Simulation summary

SevenNet-l3i5 (machine-learned potential) gives InZnAs in F$\bar{4}$3m, No. 216 an elastic tensor component C$_{11}$ of 18.88 GPa, an elastic tensor component C$_{12}$ of 32.97 GPa and an elastic tensor component C$_{44}$ of -23.05 GPa.